DFT results

Within r²SCAN+rVV10, BaGaSrZn [R3m] is found to have a V/N of 36.1 Å³ per atom.
Within DD-RSH-CAM, a H interstitial defect (Hᵢ) in antiperovskite BiMg₃N is found to have a (+/0) CTL above the VBM of 1.12 eV and a (+/0) CTL below the CBM of 0.00 eV.
Within DFT-HSE06, S at the O position (SO) in B-diniobium pentoxide (Wyck. 8f, x/a = 0.11, y/b = 0.45, z/c = 0.97) (remark: further charges may be stable) is found to have a (4+/0) CTL above the VBM of 2.71 eV and a (4+/0) CTL below the CBM of 1.39 eV.
Within DFT-r2SCAN, a neutral vacancy on the Zr sublattice (VZr) in Au₄Zr [Pnma] (Zr-rich) is found to have a formation enthalpy of 3.06 eV.
Within r²SCAN with HSE06 band edges, N vacancy in ZnGaON [Pca21] (remark: further charges may be stable) is found to have a (3+/+) CTL above the VBM of 0.62 eV, a (3+/+) CTL below the CBM of 2.06 eV, a (+/0) CTL above the VBM of 2.65 eV and a (+/0) CTL below the CBM of 0.03 eV.
the Mg₄O₅Zn (101) surface [C2/m] (outermost layer Mg4O5Zn, subsurface Mg4O5Zn, from the bulk band edges) was studied in DFT-r2SCAN, where its electron affinity χ equals 0.88 eV.
The (20-1) surface of Cu2HfTe3 [C2/m] (ending in Te over Te and Hf, from the bulk band edges) was studied in DFT-HSE06, where its ionisation energy equals 4.77 eV.
A vacancy on the Se sublattice (VSe) in La₄O₇Se₃Si₂ [I4₁/amd] (4a position with (x, y, z) = (0, 0.75, 0.12)) was studied in r²SCAN with HSE06 band edges (remark: further charges may be stable), where its number of unpaired spins in charge state +2 equals 0.00, its number of unpaired spins in charge state +1 equals 1 and its number of unpaired spins in charge state 0 equals 0.00.
Within DFT-r2SCAN, the La₂NaO₆Os (113̄) surface [P2₁/c] (outermost layer O, subsurface 2 O) is found to have an occupied surface-state energy relative to the VBM of 0.46 eV, a bulk CBM minus lowest unoccupied surface-state energy of 0.12 eV and an isotropic part of the surface stress tensor (positive for tension) of 0.3 N/m.
Within DFT-HSE06, Ni on Mg's site in Cu2MgTiS4 [I-42m] is found to have a (0/-) CTL above the VBM of 1.23 eV and a (0/-) CTL below the CBM of 0.72 eV.
the LiBrO₄·H₂O (101̄) surface [C2/c] (outermost layer O, subsurface BrO₂H) was studied in DFT-r2SCAN, where its outward displacement of the outermost O atoms relative to the slab centre equals -0.14 Å.
Within DFT-r2SCAN, the (101̄) face of lanthanum monosilicate (La₂SiO₅) [C2/c] (outermost layer a half-occupied layer of O, subsurface O) is found to have a surface energy of 0.93 J m-2.
A H interstitial defect (Hᵢ) in strontium titanium trioxide (SrTiO₃) [R3̄c] (at the chemical potential limit most favorable to the defect) was studied in r²SCAN with HSE06 band edges (remark: By its imaginary polar vibration the perfect crystal would distort at 0 K, and these numbers are for the undistorted form), where its formation energy (E_F = E_g/2) equals 0.48 eV.
Within DFT-r2SCAN, the AsO₆PtZn (101̄0) surface [P3̄1c] (outermost layer AsO₂ (out of PtAsO₂), subsurface 2 O, Pt (out of PtAsO₂) and 2 O) is found to have an E_vac − E_F of 6.54 eV.
Within DFT-r2SCAN, a Se–Pt defect pair (SeSi–PtSi) in elemental silicon (Si) is found to have a pairing energy (> 0 is attractive) for Pt(Si)⁰ + Se(Si)²⁺ → (Pt(Si)–Se(Si))²⁺ of 1.01 eV, a pairing energy (> 0 is attractive) for Pt(Si)⁰ + Se(Si)⁺ → (Pt(Si)–Se(Si))⁺ of 1.11 eV and a pairing energy (> 0 is attractive) for Pt(Si)⁻ + Se(Si)⁺ → (Pt(Si)–Se(Si))⁰ of 1.23 eV.
A self-localized electron in Mg₃O₄Zn [Cmmm] was studied in DFT-r2SCAN (remark: no self-trapped carrier was found), where its trapping energy E_trap equals 0.00 eV.